Computed values

| Crystal | System | Functional | Remark | Result |
|---|---|---|---|---|
| gas-phase reaction P(OtBu)3 → P(OtBu)2 + OtBu | - | PBE0-D3(BJ) | - | P-O bond length to the leaving ligand in the reactant 1.640 angstrom; summed Wiberg-Mayer bond order to the departing ligand 0.80; relaxed force constant of the breaking bond 379 N/m; Q_Bader(L), L = leaving ligand, reactant geometry -0.77 e; electronic bond dissociation energy without fragment relaxation 383 kJ mol⁻¹ |
| the reactant complex of the gas-phase abstraction Pt(MeCp)(CH3)3 + NH2 → Pt(cyclo[C(CH2)CHCHCHCH])(CH3)3 + NH3 | doublet | r²SCAN-D4//ωB97X-D3(BJ) | not checked against measurements | ΔH(298 K) relative to separated reactants -10.2 kJ mol⁻¹ |